Calculated properties

Q: What does SevenNet-l3i5+D3(BJ) (machine-learned potential) give for a Sb-for-S substitution (site 5 of 7) in monoclinic Sn₃HfS₇Se (Cm, No. 8) (on 1 of 14 sublattice sites)?
A: The energy of substitution is 1.7 eV.

Q: What does MACE-MPA-0 (machine-learned potential) give for Pd substituting for Fe in L12 Fe3Ga (Pm-3m) (1 in 24)?
A: The energy of substitution is -0.1 eV.

Task: estimate the DFT-PBEsol result for a N-for-O substitution (next to 2 Cd, 1 Ga and 1 In) in monoclinic GaInCdO₄ (Cm, No. 8) (on 1 of 16 sublattice sites).
Answer: energy of substitution 4.4 eV

Task: estimate the SOGGA11 result for a Co-for-Ni substitution in tetragonal AuNiTaTi (P4mm, No. 99) (on 1 of 8 sublattice sites) (remark: doubtful: it includes the strain energy of another functional's geometry).
Answer: energy of substitution 0.2 eV

Q: What does SevenNet-l3i5 (machine-learned potential) give for a Sn-for-Ge substitution in L12 Ni₃Ge (Pm3̄m, No. 221) (on 1 of 8 sublattice sites)?
A: The energy of substitution is 0.5 eV.

Q: What does vdW-DF-cx give for a Cd-for-Bi substitution (site 3 of 4) in triclinic Bi₄Sb₂S₂Te₇ (P1, No. 1) (on 1 of 8 sublattice sites) (remark: doubtful: it includes the strain energy of another functional's geometry)?
A: The energy of substitution is 0.4 eV.

Task: estimate the DFT-HSE06 result for a Pd-for-Sn substitution in stannite SnZnCu₂Se₄ (on 1 of 4 sublattice sites) (remark: doubtful: it includes the strain energy of another functional's geometry).
Answer: energy of substitution 2.3 eV

Task: estimate the r2SCAN+D3(BJ)-ATM result for a S-for-Se substitution (site 1 of 3) in triclinic Sn₅TeSe₅ (P1̄, No. 2) (on 1 of 15 sublattice sites).
Answer: energy of substitution 0.0 eV

Q: What does r2SCAN+D3(BJ) give for an As-for-O substitution in rhombohedral RuLaBa₂O₆ (R3̄, No. 148) (on 1 of 18 sublattice sites) (remark: not the ground state; doubtful: it includes the strain energy of another functional's geometry)?
A: The energy of substitution is 5.4 eV.

Q: What does SevenNet-l3i5 (machine-learned potential) give for a Cl-for-O substitution in inverse perovskite Sr₃GeO (Pnma, No. 62) (on 1 of 8 sublattice sites)?
A: The energy of substitution is 2.3 eV.

Task: estimate the MS1 result for Y substituting for Sr in SrSnO3 (Imma) (1 in 6) (remark: doubtful: it includes the strain energy of another functional's geometry).
Answer: energy of substitution -0.5 eV

Task: estimate the DFT (LDA) result for a Sb-for-P substitution in orthorhombic RbPS₃ (Immm, No. 71) (on 1 of 8 sublattice sites) (remark: doubtful: it includes the strain energy of another functional's geometry).
Answer: energy of substitution 1.4 eV

Q: What does BEEF-vdW give for Al substituting for Zn (site 2 of 3) in Cd3Zn3S2Se4 (Cm) (1 in 9) (remark: doubtful: it includes the strain energy of another functional's geometry)?
A: The energy of substitution is 0.5 eV.

Q: What does DFT-HSE06 give for a Pt-for-Ir substitution in tetragonal CoIrGe₄ (P4/mmm, No. 123) (on 1 of 4 sublattice sites)?
A: The energy of substitution is -0.5 eV.

Task: estimate the r2SCAN+rVV10 result for a Cl-for-Te substitution in NiAs-type PdTe (on 1 of 16 sublattice sites) (remark: doubtful: it includes the strain energy of another functional's geometry).
Answer: energy of substitution -0.1 eV

Task: estimate the r2SCAN+D4 result for a Cd-for-Ag substitution in rhombohedral Ag₃Cs₃P₂ (R3̄m, No. 166) (on 1 of 12 sublattice sites) (remark: doubtful).
Answer: energy of substitution 0.7 eV

Task: estimate the DFT-HSE06 result for a Ca-for-Mg substitution in tetragonal SnIn₂MgAs₄ (I4̄2m, No. 121) (on 1 of 4 sublattice sites) (remark: doubtful: it includes the strain energy of another functional's geometry).
Answer: energy of substitution -0.2 eV

Task: estimate the r2SCAN+rVV10 result for Ta substituting for Hf in HfTe3 (P21/m) (1 in 8).
Answer: energy of substitution 1.5 eV

Task: estimate the PET-OMat-S (machine-learned potential) result for an In-for-Zn substitution in cubic ZnPdTi₂ (F4̄3m, No. 216) (on 1 of 8 sublattice sites).
Answer: energy of substitution 0.1 eV

Q: What does WC give for Sn substituting for In in Sc3AuIn2 (P4/mmm) (1 in 8) (remark: doubtful: it includes the strain energy of another functional's geometry)?
A: The energy of substitution is -0.3 eV.

Task: estimate the BEEF-vdW result for a Fe-for-Pd substitution in monoclinic PdTa₂S₆ (C2/m, No. 12) (on 1 of 5 sublattice sites) (remark: doubtful: it includes the strain energy of another functional's geometry).
Answer: energy of substitution 0.5 eV

Q: What does DFT-r2SCAN give for a Mo-for-vanadium substitution (site 2 of 3) in tetragonal IrV₇ (I4/mmm, No. 139) (on 1 of 28 sublattice sites)?
A: The energy of substitution is -0.1 eV.

Q: What does SCAN+rVV10 give for Ba substituting for Na in NaBiF6 (R-3) (1 in 4) (remark: doubtful: it includes the strain energy of another functional's geometry)?
A: The energy of substitution is -3.9 eV.

Q: What does MACE-MPA-0 (machine-learned potential) give for a Sn-for-In substitution (next to 2 As and 2 P) in orthorhombic Ga₃InP₂As₂ (Pmm2, No. 25) (on 1 of 4 sublattice sites)?
A: The energy of substitution is 0.6 eV.